Computed values

With MS2, we obtain for MgTlInZnF$_6$ [F-43m, #216] an alloy formation enthalpy from the Fm-3m parent compounds MgTl$_2$ZnF$_6$ and MgIn$_2$ZnF$_6$ of -0.126 meV/atom.